DFT results

YPt2Zn2 (P21/m) by r2SCAN -> interband ε2 (3 eV) 12, interband ε2 (5 eV) 6.5
monoclinic AuPt₆Rh (C2/m, No. 12) by r2SCAN -> mean Bader charge (Rh) 0.33 e, mean Bader charge (Pt) -0.06 e, mean Bader charge (Au) 0.03 e
monoclinic NpAg₃Br₆Cl₂ (C2/m, No. 12) by r²SCAN+rVV10 -> energy of formation -1.0 eV per atom
rhombohedral OsSc₆O₁₂ (R3̄, No. 148) by r2SCAN -> cohesive energy with spin-orbit coupling 6.74 eV/atom